- surface reaction Al(CH3)2Cl(ads) + RuCl2(CO)3(ads) → Al(CH3)2Cl2(ads) + RuCl(CO)3(ads) on Al/Ru-terminated RuAl(110): optB88-vdW//rev-vdW-DF2 (remark: the same calculation in rev-vdW-DF2 missed its lab check; a lower minimum lies just before the saddle; only an estimate, as no saddle converged; further bonds break past the saddle; the top lies below the separated reactants or products) activation barrier from reactants adsorbed at infinite separation -0.04 eV
- the reaction Ru(cymene)(tmm)* + O* → Ru(cyclo[C(C(CH3)2)CHCHC(CH3)CHCH])(tmm)* + OH* on Ru(0001) precovered with 5.0 O per nm², 1.59 nm² cell, cymene: p-cymene, tmm: trimethylenemethane: optB88-vdW//rev-vdW-DF2 (remark: the same calculation in rev-vdW-DF2 missed its lab check on clean surfaces' barriers) activation barrier from reactants adsorbed at infinite separation 1.37 eV
- elementary reaction Ta(CH3O)2(NH2)* + H* → Ta(CH3O)(NH2)* + CH3OH* on ε-TaN(10-11) with N termination: optB88-vdW//rev-vdW-DF2 (remark: the same calculation in rev-vdW-DF2 missed its lab check; probably too high; only an estimate, as no saddle converged) activation barrier from reactants adsorbed at infinite separation 1.63 eV
- elementary step Rh(CH2CHCH2)(CO)2* + O* → Rh(CO)2* + CH2CH(CH2)O* on Rh(100): rev-vdW-DF2 (remark: this method missed its lab check; the saddle is only one stage's, and another may be higher; a much lower path may exist; DFT didn't follow the whole path) activation barrier from reactants adsorbed at infinite separation 1.28 eV
- reaction MoO(acac)2(OH)* + H* → MoO(acac)2* + H2O* on Mo(111), acac: acetylacetonate: RPBE//rev-vdW-DF2 (remark: close to its periodic image, so may depend on the cell's size; the barrier may be far too high, as the path may not begin at the reactant's lowest pose; only an estimate, as no saddle converged) activation barrier from reactants adsorbed at infinite separation 2.90 eV
- the reaction MoBr4* + SiH3* → MoBr3* + SiH3Br* on Mo/Si-terminated tetragonal MoSi2(110): r2SCAN+rVV10//rev-vdW-DF2 (remark: the same calculation in rev-vdW-DF2 missed its lab check; the top lies below the separated reactants or products) activation barrier from reactants adsorbed at infinite separation 0.61 eV
- *WCl6 + *H → *WCl5 + *HCl on tetragonal WSi2(112), Si-terminated, with 7.2 H/nm² preadsorbed, supercell area of 1.24 nm²: rev-vdW-DF2 (remark: this method missed its lab check on clean surfaces' barriers; the layer rearranges into a higher form than its reference, and a lower one may exist; a ligand has nearly left the adsorbed molecule) activation barrier from reactants adsorbed at infinite separation 2.06 eV
- the reaction WCl6* + AlH3* → WCl5* + AlH3Cl* on W(110): r2SCAN+rVV10//rev-vdW-DF2 (remark: the same calculation in rev-vdW-DF2 missed its lab check; close to its periodic image, so may depend on the cell's size; the path may rise further; only an estimate, as no saddle converged; further bonds break past the saddle) activation barrier from reactants adsorbed at infinite separation 0.47 eV
- Al(N(CH3)2)3* + ZrBr4* → Al(N(CH3)2)3Br* + ZrBr3* at the Al-terminated D0_23-type ZrAl3(110) surface: optB88-vdW//rev-vdW-DF2 (remark: the same calculation in rev-vdW-DF2 missed its lab check) activation barrier from reactants adsorbed at infinite separation 1.28 eV
- the reaction Ni(dmap)* + H* → Ni* + Hdmap* on Ni/Si-terminated NiSi(010) (axes b < a < c), Hdmap: 1-dimethylamino-2-propanol, dmap: 1-dimethylamino-2-propoxide: rev-vdW-DF2 (remark: this method missed its lab check; only an estimate, as no saddle converged) activation barrier from reactants adsorbed at infinite separation 1.77 eV
- reaction Ti(N(CH3)2)2Cl2* + Si* → Ti(N(CH3)2)2Cl* + SiCl* on Si/Ti-terminated C54-TiSi2(131) (axes a < b < c): RPBE//rev-vdW-DF2 (remark: the saddle has no imaginary mode on a rigid slab; the barrier may be too low, as DFT didn't follow the whole path) activation barrier from reactants adsorbed at infinite separation 1.00 eV
- elementary step Si2H6* + Cl* → SiH3SiH2* + HCl* on TiSi(210) with Si termination (b < c < a setting): r2SCAN+rVV10//rev-vdW-DF2 (remark: the same calculation in rev-vdW-DF2 missed its lab check; an adsorbate has partly split; only an estimate, as no saddle converged) activation barrier from reactants adsorbed at infinite separation 1.22 eV
- surface reaction TiCl4(ads) + SiH3(ads) → TiCl3(ads) + SiH3Cl(ads) on Si/Ti-terminated Ti5Si3(0001): RPBE//rev-vdW-DF2 (remark: the program warned about an electronic state; a much lower path may exist; only an estimate, as no saddle converged; further bonds break past the saddle) activation barrier from reactants adsorbed at infinite separation 2.97 eV
- adsorbed TaI5 reacting with adsorbed Al to give adsorbed TaI4 plus adsorbed AlI on the Al-terminated (110) surface of Al3Ta precovered with 17.2 Al per nm², supercell area of 1.4 nm²: r2SCAN+rVV10//rev-vdW-DF2 (remark: the same calculation in rev-vdW-DF2 missed its lab check on clean surfaces' barriers; the surface itself rearranges; close to its periodic image, so may depend on the cell's size; the barrier may be too low, as DFT didn't follow the whole path; a lower minimum lies just before the saddle; DFT didn't follow the whole path) activation barrier from reactants adsorbed at infinite separation 0.19 eV
- the reaction H2O* + Cl* → HCl* + OH* on Al/Cu-terminated η2-CuAl(001) (axes b < c < a): optB88-vdW//rev-vdW-DF2 (remark: the same calculation in rev-vdW-DF2 missed its lab check; a lower minimum lies just before the saddle) activation barrier from reactants adsorbed at infinite separation 0.97 eV
- hydrogen abstraction from H2O2* by iPr-amd* yielding OOH* and HiPr-amd* on the (0001) surface of cobalt, HiPr-amd: N,N'-diisopropylacetamidine, iPr-amd: N,N'-diisopropylacetamidinate: rev-vdW-DF2 (remark: this method missed its lab check; the path may rise further; only an estimate, as no saddle converged; a reactant or product has no intact minimum; further bonds break past the saddle) activation barrier from reactants adsorbed at infinite separation 0.25 eV
- surface reaction Hf(NH)I3* + H* ⟶ Hf(NH)I2* + HI* on the Hf/N-terminated HfN(100) slab: optB88-vdW//rev-vdW-DF2 (remark: the same calculation in rev-vdW-DF2 missed its lab check; freeing the products takes more than this barrier; a reactant or product has no intact minimum) activation barrier from reactants adsorbed at infinite separation 3.02 eV
- RhCl3* + H* → RhCl2* + HCl* step on the (110) surface of RhAl, Al/Rh-terminated and precovered with 11.9 H per nm², supercell area of 1.01 nm²: optB88-vdW//rev-vdW-DF2 (remark: the same calculation in rev-vdW-DF2 missed its lab check on clean surfaces' barriers; it may split as it lands; the layer rearranges into a higher form than its reference, and a lower one may exist) activation barrier from reactants adsorbed at infinite separation 1.74 eV
- reaction Si3H8* + Cl* -> SiH3SiH2SiH2* + HCl* on silicon-terminated TaSi2(10-12) precovered with 7.9 Cl/nm², supercell area of 1.53 nm²: RPBE//rev-vdW-DF2 (remark: the surface itself rearranges; the layer rearranges into a lower form than its reference; an adsorbed state may be short-lived; it may split as it lands; the layer has a lower arrangement that the search missed; the barrier may be too high, as the path starts above the reactants' lowest state; the layer rearranges into a higher form than its reference, and a lower one may exist; may include a further rebuilding of the surface) activation barrier from reactants adsorbed at infinite separation 2.75 eV
- the reaction SiCl* + H* → HCl* + Si* on Co/Si-terminated CoSi2(110): r2SCAN+rVV10//rev-vdW-DF2 (remark: the same calculation in rev-vdW-DF2 missed its lab check) activation barrier from reactants adsorbed at infinite separation 2.19 eV
- NH3* + F* → NH2* + HF* step on the (101) facet of θ-phase CuAl2 with Al/Cu termination: RPBE//rev-vdW-DF2 (remark: a lower minimum lies just before the saddle) activation barrier from reactants adsorbed at infinite separation 1.36 eV
- the reaction cyclo[CCCH2CH2CCH(O)CH2CH2]* + O* → cyclo[CCCH2CH2CH(O)CCH2CH]* + OH* on Ir(100): optB88-vdW//rev-vdW-DF2 (remark: the same calculation in rev-vdW-DF2 missed its lab check) activation barrier from reactants adsorbed at infinite separation 1.72 eV
- reaction NiCp2* + O* → Ni(Cp)* + cyclo[CH(O)CHCHCHCH]* on Ni(111): optB88-vdW//rev-vdW-DF2 (remark: the same calculation in rev-vdW-DF2 missed its lab check; the program warned about an electronic state; the path may rise further; a lower path, on which other bonds change too, may exist; only an estimate, as no saddle converged) activation barrier from reactants adsorbed at infinite separation 0.28 eV
- the reaction Ti(N(CH3)2)2Cl2* + H* → Ti(N(CH3)2)Cl2* + HN(CH3)2* on Al-terminated γ-TiAl(110) precovered with 6.6 H per nm², 1.37 nm² cell: rev-vdW-DF2 (remark: this method missed its lab check on clean surfaces' barriers; the layer rearranges into a lower form than its reference; the layer has a lower arrangement that the search missed; the barrier may be too low, as DFT didn't follow the whole path; DFT didn't follow the whole path) activation barrier from reactants adsorbed at infinite separation 1.88 eV